At the SevenNet-0 (machine-learned potential) level, ZrHf3TaCo (Imm2) shows a volume of 19.6 Å³/atom.
At the DFT-PBEsol level, the BaAu5(10-10) surface (P6/mmm) (16.0 Å film) shows a density of states within about 0.2 eV of the Fermi level of 0.387 states/eV per atom.
According to DFT-r2SCAN, a neutral Ba-on-Sr antisite in Ba3Sr2Sb3 (P63/mcm) (32-atom cell) has a mean outward shift of the defect site's first shell of neighbours of 0.033 Å and a largest shift of a host atom of 0.061 Å.
At the DFT-PBEsol level, a neutral native oxygen interstitial in SrRhCoO6 (P312) (27-atom cell, from the pure elements) (remark: doubtful) shows a formation energy of 0.67 eV.
According to PET-MAD-S 1.6 (machine-learned potential), the IrZn8(100) surface (I4/mmm) (4.1 Å film) has a surface energy of 1.03 J/m2.
At the MS0 level, a neutral gallium-on-indium antisite defect in InGa3P2As2 (P-4m2) (32-atom cell, from the pure elements) (remark: doubtful: it includes the strain energy of another functional's geometry) shows a formation energy of -0.36 eV.
According to WC, the Rh2CuAl(110) surface (Fm-3m) (10.4 Å film) (remark: doubtful) has a density of states within about 0.2 eV of the Fermi level of 0.958 states/eV per atom.
According to DFT-r2SCAN, silver on a lattice site in face-centered cubic palladium (1 in 27) has a density of states within about 0.4 eV of the Fermi level of 1.679 states/eV per atom.
According to DFT-r2SCAN, the Zr6C2N(001) surface (P4_2/mnm) (10.0 Å film) has a mean distance to the nearest neighbour of 2.226 Å, a distance between the film's outermost nuclei of 8.191 Å and a shortest distance between two atoms of 2.126 Å.
At the DFT-PBEsol level, HfPd5Cu2 (I4/mmm) shows a density of states within about 0.2 eV of the Fermi level of 0.196 states/eV per atom, a shear modulus (Hill average) of 75.29 GPa, a Young's modulus (Hill average) of 199.9 GPa, an elastic constant C11 of 288.2 GPa, an elastic constant C12 of 122.5 GPa and an elastic constant C13 of 172.6 GPa.
At the mBEEF level, a neutral antimony monovacancy (site 2 of 2) in Al6P3AsSb2 (Pm) (24-atom cell) shows a net spin moment of the cell of 1 μB and a largest spin moment on one atom of 0.060 μB.
According to HSEsol, a neutral barium-on-magnesium antisite defect (14-fold site) in Ba3SrMg4 (P4/mmm) (32-atom cell) has a density of states within about 0.4 eV of the Fermi level of 0.848 states/eV per atom.
According to DFT-PBEsol, a neutral Ba vacancy in BaAlSnH (P3m1) (36-atom cell) (remark: doubtful: the moment doesn't fit the electron count, so bands are partly filled on this k-mesh) has a net spin moment of the cell of 1.25 μB and a largest spin moment on one atom of 0.089 μB.
According to DFT-r2SCAN, Cu3NiSe4 (P-43m) has a bulk modulus of 27 GPa.
According to DFT-r2SCAN, a gallium-on-zinc substitution (site 3 of 3) in Zn3Mo2O9 (P2_1/m) (1 in 6) has a net spin moment of the cell of 1 μB and a largest spin moment on one atom of 0.442 μB.
At the GW (G0W0 from r²SCAN) level, P substituting for O in KO2Cl (Cmcm) (6.25% P) (remark: doubtful) shows a calculated widest gap near the Fermi level of 3.069 eV.
According to DFT-HSE06, Ca3PdIn3Ge2 (P-62m) has a density of states within about 0.2 eV of the Fermi level of 0.203 states/eV per atom.
At the DFT-PBEsol level, the LaNiCu2(001) surface (P-1) (12.0 Å film) shows a density of states within about 0.2 eV of the Fermi level of 0.625 states/eV per atom.
At the HSE06+D3 level, a sheet of InGaSeTe (P3m1) (2 layers) shows a calculated band gap of 0.94 eV.
At the DFT-HSE06 level, SrLaScSnO6 (R3) shows a volume of 13.3 Å³/atom.
According to MACE-MPA-0 (machine-learned potential), Ni3GeSe4 (I-42m) has a bulk modulus of 75 GPa.
At the optB88-vdW level, a neutral Ga vacancy (4-fold site) in LaRuNiGa2 (P4/nmm) (30-atom cell) shows a density of states within about 0.4 eV of the Fermi level of 0.663 states/eV per atom.
At the DFT-r2SCAN level, the Pb4SnSe5(100) surface (C2/m) (12.4 Å film) shows a calculated band gap of 1.02 eV.
At the DFT-HSE06 level, In substituting for Si in Mn5Si3-type Zr5Si3 (P63/mcm) (1 in 12) shows a density of states within about 0.4 eV of the Fermi level of 0.375 states/eV per atom.
At the HISS level, the LaScGa2(110) surface (Fm-3m) (10.0 Å film) shows a density of states within about 0.2 eV of the Fermi level of 0.519 states/eV per atom.
At the DFT (LDA) level, In substituting for Sn in SnGeO2 (P4/nmm) (1 in 8) (remark: doubtful) shows a net spin moment of the cell of 0.006 μB and a largest spin moment on one atom of 0.001 μB.
According to DFT-r2SCAN, a slab model of the (100) surface of Ba2MgF6 (about 8 Å thick (on the ordered crystal's own axes), with H for the outermost F) has an electron affinity of 0.92 eV.
According to PBEsol+DMFT, Rh3CuNi4 (Cmmm) has a largest lasting moment of a d shell in the paramagnet of 0.223 μB, a largest instantaneous moment of a d shell of 1.272 μB and a mass enhancement of the quasiparticles of 1.581.
According to r²SCAN+rVV10, a mercury-on-gallium substitution in D03 Fe3Ga (1 in 8) has a density of states within about 0.4 eV of the Fermi level of 0.744 states/eV per atom, a spin polarisation near the Fermi level of -55.63 %, a net spin moment of the cell of 61.84 μB and a largest spin moment on one atom of 2.748 μB.
According to DFT-HSE06, LiAgPbMnCl6 (R3) has a formation energy of -1.35 eV/atom.
At the DFT-r2SCAN level, GaAl6As7 (I-4m2) shows a lattice constant a of 4.017 Å and a lattice constant c of 39.68 Å.
According to DFT-PBEsol, an iridium-on-magnesium substitution in post-perovskite magnesium metasilicate (1 in 6) has a net spin moment of the cell of 1 μB and a largest spin moment on one atom of 0.552 μB.